[r2SCAN on r2SCAN+rVV10 geometries] bare Ge(100) slab with p(2×2) dimer buckling, reacted SiH3Cl (split into SiH3 (on Ge) and Cl (on Ge)), coverage 0.78 per nm² (remark: other products may be lower): adsorbate-induced vacuum level shift relative to the adsorbate-free surface = 0.20 eV
[r2SCAN on r2SCAN+rVV10 geometries] hydroxylated anatase TiO2(001) at a terminal OH coverage of 4.7 nm⁻², intact adsorbed ZrCl4, coverage 0.78 per nm² (remark: the real surface's full reconstruction is left out): adsorbate-induced vacuum level shift relative to the adsorbate-free surface = 0.43 eV
[r2SCAN on r2SCAN+rVV10 geometries] aminated monoclinic HfO2(001), with 3.8 bridging NH2 and 3.8 bridging OH per nm², reacted Cl2 (split into Cl (on Hf) and Cl (on N)), coverage 0.95 per nm² (remark: the surface is metastable, as it has a lower form; other products may be lower): adsorbate-induced vacuum level shift relative to the adsorbate-free surface = 0.81 eV
[r2SCAN on r2SCAN+rVV10 geometries] α-cristobalite SiO2 (101) with silanol number αOH = 4.9 nm⁻² (single silanols), adsorbed product of the step O-SbCl2* + Sb(SiMe3)3 → O-SbCl(Sb(SiMe3)2)* + SiMe3Cl (earlier: SbCl3 binds at O-H and loses Cl as HCl), coverage 0.61 per nm² (remark: the product may have lower forms): adsorbate-induced vacuum level shift relative to the adsorbate-free surface = -0.59 eV